First-principles data

crystal; system; method; remark; net magnetic moment of the defect with charge -3 [μ_B]
4H-SiC; Ga–vacancy complex (Ga_Si–V_Si); DFT-HSE06; "Ga_Si–v_Si can rearrange into a lower defect; another spin is within 0.1 eV"; 2